First-principles data

Within hybrid DFT (HSE06), a Ge dopant on a La site next to the O self-interstitial in hexagonal lanthanum sesquioxide is found to have a net magnetic moment of the defect with charge +3 of 0 μB, a net magnetic moment of the defect with charge +2 of 1 μB, a net magnetic moment of the defect with charge +1 of 0 μB and a net magnetic moment of the defect with charge -1 of 0 μB.